Task: estimate the HSE06 on r²SCAN geometries result for an O atom (neighbours Ga at 1.93 Å (which has 4 O), Ga at 1.96 Å (3 O), Ga at 2.05 Å (4 O), In at 2.31 Å (5 O); 3.44 Å from the defect) at an O vacancy holding one H (charge 0; as H on metal; the missing O was bonded to 2 In and 2 Ga; nearest metals Ga at 1.7 Å, Ga at 2.3 Å, In at 2.4 Å, In at 2.6 Å and Ga at 3.6 Å) in amorphous In-Ga-O with In:Ga = 1:2 (remark: not checked against measurements; a learned potential made the glass; it may ionize in a larger cell; this form is never the stable one in HSE06).
Answer: isotropic ¹⁷O hyperfine coupling -96.0 MHz, principal ¹⁷O hyperfine value (smallest in size) -87.0 MHz, principal ¹⁷O hyperfine value (middle in size) -87.0 MHz and principal ¹⁷O hyperfine value (largest in size) -115 MHz